First-principles data

rev-vdW-DF2 gives the reaction RuCp2* → Ru(Cp)* + (Cp)* on Ru(10-15) (remark: DFT didn't follow the whole path) a Ru-C distance in the transition state (breaking bond) of 2.78 Å, a magnitude of the transition state's imaginary frequency (rigid slab) of 57 cm-1, a net Bader charge on the adsorbate in the transition state of -0.82 e and a zero-point correction to the forward barrier of -0.01 eV.